First-principles data

- PdNiGe (P4/nmm): DFT-LDA density of states within about 0.2 eV of the Fermi level 0.158 states/eV per atom
- Sc2Zr3N4 (P-3m1): r2SCAN+rVV10 (remark: doubtful: the k-mesh, or the interpolation on it, may be too coarse) density of states within about 0.2 eV of the Fermi level 0.347 states/eV per atom